First-principles data

AuCu₄Co₃Ru [Imm2, #44] | r2SCAN | formation energy 0.2 eV per atom
Ti₃ZrHf₂N₆ [P3m1, #156], Hf-site Ta (Ta_Hf) (site 2 of 2), 1-in-8 replacement | optB88-vdW (remark: doubtful: the average over energy may be far from the value at the Fermi level itself, and can even change the other way) | density of states within about 0.4 eV of the Fermi level 0.341 states/eV per atom
Cu₂Pt₂Co [R3̄m, #166] | r2SCAN | density of states within about 0.2 eV of the Fermi level 0.675 states/eV per atom | spin polarisation near the Fermi level -48.25 % | shear modulus (Hill average) 82.28 GPa | Young's modulus (Hill average) 217.7 GPa | elastic constant C11 361.1 GPa | elastic constant C12 143.3 GPa
VMnInF₆ [P312, #149] | r2SCAN | net magnetic moment 0.8 μB per atom
CoHfGe₂ [P4/nmm, #129], Hf-site W (W_Hf), 1-in-8 replacement | rMS-RPBEl (remark: doubtful: it includes the strain energy of another functional's geometry) | substitution energy 2.4 eV
TlCdCl3 [Imma], Hg substituting for Tl, 1 in 6 | HSE06 | calculated widest gap near the Fermi level 1.287 eV | calculated gap between filled and empty levels 1.160 eV | net spin moment of the cell 1 μB | largest spin moment on one atom 0.513 μB
CoRh₂W [Ama2, #40], neutral W vacancy defect (Vac_W), 32-atom host supercell | r2SCAN | density of states within about 0.4 eV of the Fermi level 0.631 states/eV per atom | spin polarisation near the Fermi level -19.09 % | net spin moment of the cell 12.39 μB | largest spin moment on one atom 1.874 μB
Al₁₁ZnTi₄ [P4mm, #99] | r2SCAN+SOC | density of states within about 0.4 eV of the Fermi level 0.337 states/eV per atom
Bi₂PdSrO₆ [R3, #146], Pd-site Pt (Pt_Pd), 1-in-4 replacement | HISS | calculated widest gap near the Fermi level 2.935 eV | calculated gap between filled and empty levels 2.935 eV
BaNb₂O₆ (barium metaniobate) [Pbam, #55], Nb-site Pb (Pb_Nb), with 25% lead | DD-RSH-CAM (remark: doubtful) | net spin moment of the cell 1 μB
Hg₂Cd₃SeTe₄ (112̄0) [R3m, #160], 4.5 Å thick layer | N12-SX | calculated smallest direct gap 2.362 eV
Ti4SnPN2 [P-6m2], (11-20) surface, 4.7 Å film | r2SCAN | density of states within about 0.2 eV of the Fermi level 0.570 states/eV per atom
Bi₂Sr₂O₅ [P2₁/m, #11], Bi-site Zn (Zn_Bi) (site 2 of 2), 1-in-8 replacement | HSE06 | lattice constant a 7.495 Å | lattice constant b 6.126 Å | lattice constant c 7.681 Å | mean distance from the doped site to its 3 nearest neighbours 1.849 Å | change in volume per atom -1.234 %
PtVHf₂ [P4/mmm, #123] | r2SCAN | density of states within about 0.2 eV of the Fermi level 1.009 states/eV per atom | mean Fermi velocity 3.686 10⁵ m/s
Cd₂Pb₂S₃Se [R3̄m, #166], Se-site Te (Te_Se), 1-in-4 replacement | HSE06 | substitution energy 0.6 eV
SnPt₂Ca₂ (100) [Immm, #71], 6.7 Å thick layer | HSE06 (remark: doubtful: it includes the strain energy of another functional's geometry) | surface energy 1.0 J/m²
BiSn₂Ga₂ (101) [I4/mmm, #139], 7.5 Å thick layer | PBEsol | work function 4.0 eV
SnAgMg (110) [F4̄3m, #216], 9.1 Å thick layer | MS-B86bl | work function 4.2 eV
SnAs (tin arsenide) [P6₃/mmc, #194], (101̄0) slab, 13.7 Å thick layer | r2SCAN | surface energy 0.5 J/m²
Cu₈Ge (110) [I4/mmm, #139], 10.7 Å thick layer | r2SCAN | mean distance to the nearest neighbour 2.491 Å | distance between the film's outermost nuclei 8.864 Å | shortest distance between two atoms 2.469 Å
CaNiSi2, (11-20) film, about 8 Å thick (on the ordered crystal's own axes), with La for the outermost Ca | SG4 | density of states within about 0.2 eV of the Fermi level 0.433 states/eV per atom
CdZnSSe [Pmm2], neutral Zn vacancy (site 3 of 3), 24-atom cell, from the pure elements | PBEsol | formation energy 3.6 eV
MgZr2In [I4/mmm], neutral H interstitial, 32-atom cell | LDA | density of states within about 0.4 eV of the Fermi level 0.838 states/eV per atom
SnAu₂In₂ (101̄1) [P3̄m1, #164], 10.1 Å thick layer | r2SCAN | surface energy 0.6 J/m²
K2HfH6 [P-62m], (10-10) surface, 16.3 Å film | r2SCAN | calculated band gap 3.7 eV
L12 Rh₃Ti (111), 13.2 Å thick layer | r2SCAN | work function 4.6 eV
Fe₂MnTi₃ [P4/mmm, #123], Mn-site Cu (Cu_Mn), 1-in-4 replacement | r2SCAN | lattice constant a 2.950 Å | lattice constant c 8.870 Å | mean distance from the doped site to its 8 nearest neighbours 2.594 Å | change in volume per atom -0.487 %
Zn₄Hg₂S₃Se₃ [P1, #1] | N12 | calculated widest gap near the Fermi level 0.577 eV | calculated gap between filled and empty levels 0.577 eV
BiZnFr, (112̄0) thin film, thickness ≈ 9 Å, As substituted for the outermost Bi | HSE06 | calculated band gap 1.4 eV
U2Fe2Sn [P4/mbm], (100) surface, 10.8 Å film | SOGGA | work function 3.5 eV
Zn₄WHf [F4̄3m, #216] | LAK (remark: doubtful: the average over energy may be far from the value at the Fermi level itself, and can even change the other way) | density of states within about 0.4 eV of the Fermi level 0.517 states/eV per atom
L12 Cu₃Ag | r2SCAN | calculated band gap 0.0 eV